Simulation summary

Calculations on Rb₃ThNp₃Se₈ (space group #12) with r2SCAN+rVV10 yield a magnetic moment of 0.8 μB/atom.
Calculations on WMo₃ (space group #123) with r2SCAN yield a mean Bader charge on tungsten atoms of -0.10 e and a mean Bader charge on molybdenum atoms of 0.03 e.
Calculations on RbMnO₂ (space group #2) with HSE06 yield a calculated energy band gap of 3.8 eV.
Calculations on Sc₃Ru₅Si₂ (space group #127) with r2SCAN yield an average Bader volume of Sc of 10.3 Å^3, an average Bader volume of Ru of 20.7 Å^3 and an average Bader volume of Si of 9.9 Å^3.
With r2SCAN+rVV10, we obtain for AuSb₃ (space group #65) a ρ × λ (worst axis) of 9.58 ×10⁻¹⁶ Ω m².
With r2SCAN, we obtain for EuSi₂ (space group #191) a width of the hyperbolic region of 0.00 eV and a mean imaginary part of the interband dielectric function from 800 to 2500 nm of 52.
With r2SCAN+rVV10, we obtain for C₂₁H₁₆ClNO (space group #2) a hole effective mass at 21° from [111̄] of 6.6 m_e, a hole effective mass at 14° from [11̄1] of 8.2 m_e and a hole effective mass at 9° from [11̄1̄] of 40 m_e.
With r2SCAN, we obtain for PbAm₂Si₂S₈ (space group #9) a Pb 6s orbital occupancy per atom of 1.9, a DOS-weighted average of E − E_VBM over occupied Pb 6s states of -6.86 eV, a Pb 6p orbital occupancy per atom of 1.4, an Am 6d orbital occupancy per atom of 1.8, an Am 5f orbital occupancy per atom of 6.3 and a DOS-weighted average of E − E_VBM over occupied Am 5f states of -0.82 eV.
With r2SCAN+rVV10, we obtain for TcCl₂F₂ (space group #71) an n-type DOS effective mass of 11 m_e, an effective density of states in the conduction band at room temperature of 9.2e+20 cm⁻³, an energy offset of the next same-spin conduction band of 0.00 eV, a m_h of 2.6 m_e, a hole DOS mass m_dh of 2.4 m_e and a valence-band effective DOS at room temperature of 9.2e+19 cm⁻³.
Calculations on La₄Hf₃O₁₂ (space group #2) with r2SCAN yield an elastic modulus c45 of 1.0 GPa, an elastic modulus c46 of 5.7 GPa and an elastic modulus c56 of 8.8 GPa.
Calculations on CuPdSe₄ (space group #13) with r2SCAN yield a Cu-3d N(E_F) per eV per Cu atom of 0.66, a Pd-4d N(E_F) per eV per Pd atom of 0.46 and a Se-4p N(E_F) per eV per Se atom of 0.65.
Calculations on Cs₂Os₂OF₁₀ (space group #13) with r2SCAN yield a calculated energy band gap of 2.0 eV.